Computed values

We ran r²SCAN+D3(BJ)-ATM on a neutral Cd vacancy (site 1 of 2) in CdZn2Se3 (space group P3m1) (48-atom cell) and found that its calculated widest DOS gap near the Fermi level E_F is 1.388 eV and its calculated highest occupied to lowest unoccupied eigenvalue gap is 0.000 eV.
We ran PBE on the (100) face of KAg3Se2 (space group C2/m) (22.6 Å film) and found that its E_surf is 0.4 J/m2.
When the neutral point defect Ga_i in GaAl3As4 (space group Amm2) (64-atom cell, from the pure elements) is calculated with BLYP+D3 (remark: doubtful: it includes the strain energy of another functional's geometry), the formation energy is 3.5 eV.
When Ga3AlO6 (space group Cm) is calculated with r2SCAN, the effective mass of electrons is 0.30 m_0.
When CsPbBrCl2 (space group P4/mmm) is calculated with LDA (remark: doubtful: the cell and its end members may not have kept one structure), the ΔE_mix vs. Pm-3m CsPbBr3 and Pm-3m CsPbCl3 is 1.582 meV/atom.
When Sr4Bi3 (space group I-43d) is calculated with LDA (remark: doubtful), the density of electronic states g(E) within roughly 0.4 eV on either side of the Fermi level is 0.525 states/eV per atom.
We ran PBEsol on CdMnTe2 (space group P-3m1) and found that its density of electronic states g(E) within roughly 0.2 eV on either side of the Fermi level is 0.453 states/eV per atom, its mean magnitude of the group velocity on the Fermi surface is 3.891 10⁵ m/s, its spin polarisation near the Fermi level is -8.37 % and its maximum local spin moment is 3.974 μ_B.
We ran LDA on TaVSe5 (space group Pm) and found that its calculated energy band gap is 0.3 eV.
When the (100) surface of NaLiGa2Te4 (space group I-4) (10.1 Å film) is calculated with r2SCAN, the calculated minimum vertical band gap is 1.818 eV.
When the point defect Al_Si in TaSiC2 (space group P63mc) (1 in 8) is calculated with PBE, the a-axis lattice constant is 3.253 Å, the unit-cell parameter c is 10.98 Å, the average of the 4 shortest interatomic distances from the doping site is 2.042 Å and the volume change per atom is 0.834 %.
When CaN2 (space group I4/mmm) is calculated with PBEsol, the density of electronic states g(E) within roughly 0.4 eV on either side of the Fermi level is 0.445 states/eV per atom.
When the neutral point defect v_Ir in B2 LuIr (32-atom cell) is calculated with r2SCAN (remark: doubtful: the average over energy may be far from the value at the Fermi level itself, and can even change the other way), the density of electronic states g(E) within roughly 0.4 eV on either side of the Fermi level is 0.408 states/eV per atom.
We ran PET-OMAD-S+D3(BJ) (machine-learned potential) on Li3PSe4 (space group I-42m) and found that its average volume per atom is 21 Å³/atom.
When the neutral point defect H_i in zinc blende SiC (54-atom cell, C-rich) is calculated with PBE (remark: doubtful: it includes the strain energy of another functional's geometry), the formation energy is 2.9 eV.
When TiAlGa2O6 (space group R3) is calculated with PBEsol, the calculated density is 5.315 g/cm^3, the mean nearest-neighbour distance is 1.917 Å, the a-axis lattice constant is 4.991 Å, the unit-cell parameter c is 13.48 Å, the mean nearest-neighbour (NN) distance of aluminum for a coordination number of 6 is 1.925 Å and the mean nearest-neighbour (NN) distance of gallium for a coordination number of 6 is 2.025 Å.
When GeSb2S2Te2 (space group R3m) is calculated with rVV10, the a-axis lattice constant is 4.146 Å and the unit-cell parameter c is 39.40 Å.
We ran PBE on a (11-20) surface slab of Ni (about 8 Å thick, with Fe for the outermost Ni) and found that its mean nearest-neighbour distance is 2.404 Å, its vertical distance between the top and bottom atoms is 6.084 Å and its d_NN between a substituted site and the rest of the film is 2.398 Å.
We ran MACE-MPA-0 (machine-learned potential) on InAlO3 (space group Cm) and found that its bulk modulus K is 158 GPa.
When the (101) face of L10 CoPt (8.7 Å film) is calculated with PBE, the density of electronic states g(E) within roughly 0.2 eV on either side of the Fermi level is 1.215 states/eV per atom, the spin polarisation near the Fermi level is -67.85 % and the maximum local spin moment is 1.951 μ_B.
We ran PBE on the (10-11) face of AgIn2 (space group P-3m1) (8.1 Å film) and found that its mean nearest-neighbour distance is 2.859 Å, its extent of the slab's atomic coordinates along the surface normal is 7.609 Å and its smallest interatomic separation is 2.783 Å.
We ran PBEsol on SnGe2N4 (space group P21/m) and found that its enthalpy of formation is 0.0 eV/atom.
When HfSnSi2O8 (space group Immm) is calculated with TASK, the reciprocal of the direction-averaged inverse hole effective mass is 1.808 m_0.
When Al substituting for Si (next to 3 C) in GeSi3C3Sn (space group P3m1) (1 in 12) is calculated with PBEsol, the a-axis lattice constant is 3.360 Å, the unit-cell parameter c is 11.51 Å, the average of the 3 shortest interatomic distances from the doping site is 2.075 Å and the volume change per atom is 0.560 %.
We ran PBEsol on the neutral point defect Se_Sb (next to 1 Se and 5 Te) in Sb4SeTe5 (space group P-1) (30-atom cell) and found that its average outward breathing displacement of the defect's nearest neighbours is 0.012 Å and its largest displacement magnitude among host-lattice atoms is 0.209 Å.